optB88-vdW//rev-vdW-DF2 gives CCHCH$_2$CC on Ru(0001) (remark: the same calculation in rev-vdW-DF2 missed its lab check) an energy of formation from CH$_4$(g) and H$_2$(g) of 4.83 eV.

RPBE//rev-vdW-DF2 gives atomic Rh adsorbed on Rh(111) precovered with 3.0 PF3 per nm² (1.01 nm² cell) (remark: the same calculation in rev-vdW-DF2 missed its lab check on clean surfaces) a formation energy with respect to Rh(s) of 1.51 eV and a ΔE$_{ads}$ relative to the clean surface (positive = weaker adsorption) of 0.15 eV.